DFT results

tetragonal ordered In0.5Al0.5P (#115), strontium substituting for indium by DD-RSH-CAM (remark: this method missed its lab check on levels) => zero-phonon line for electron capture in charge state 0 1.88 eV, dFC (electron capture, initial charge state 0) 0.28 eV, average vibrational quantum for electron capture by a centre of charge 0 30 meV, lower bound on the HR factor for electron capture at charge 0 9.6, classical ΔEb for nonradiative electron capture at charge 0 2.24 eV, PL peak position for radiative electron capture by the 0 charge state 1.59 eV
rhombohedral PZT 50/50 (Pb2ZrTiO6) (#160), iron substituting for zirconium by DD-RSH-CAM (remark: this method missed its lab check on levels) => zero-phonon energy for hole capture at a centre of charge -2 3.01 eV, reorganisation energy λ for hole capture by a centre of charge -2 1.05 eV, mean energy of the phonons coupled to hole capture by a centre of charge -2 69 meV, classical barrier ΔEb for non-radiative hole capture in the -2 charge state 0.91 eV, luminescence peak if a centre of charge -2 captures a hole radiatively 1.95 eV, PL FWHM (300 K, hole capture, initial charge -2) 0.68 eV
monoclinic tungsten trioxide (WO3) (#14), beryllium substituting for tungsten by DD-RSH-CAM (remark: the carriers may be the host's own; a charge may not be stable) => zero-phonon line for electron capture in charge state +2 3.06 eV, dFC (electron capture, initial charge state +2) 1.34 eV, average vibrational quantum for electron capture by a centre of charge +2 85 meV, lower bound on the HR factor for electron capture at charge +2 15.8, classical ΔEb for nonradiative electron capture at charge +2 0.55 eV, PL peak position for radiative electron capture by the +2 charge state 1.72 eV
cubic ordered In0.75Al0.25As (#215), rhodium substituting for aluminum, alloy with ordered site occupancies by DD-RSH-CAM (remark: a charge may not be stable) => zero-phonon energy for hole capture at a centre of charge -1 0.59 eV